Within PBE, the (10-10) face of anti-CdI2-type tantalum hemicarbide (13.5-Å-thick slab) is found to have a work function φ of 3.7 eV. The (010) face of Ni2AlAs [Pmc2_1, #26] (5.7-Å-thick slab) was studied in PBE, where its work function φ equals 4.6 eV. The (100) surface of Sc2Ni2Sn [P4/mbm] (7.0 Å film) was studied in LDA, where its work function φ equals 3.7 eV. An atomically thin sheet of alpha-titanium trichloride (1 layer thick) was studied in PBE, where its work function φ equals 5.2 eV.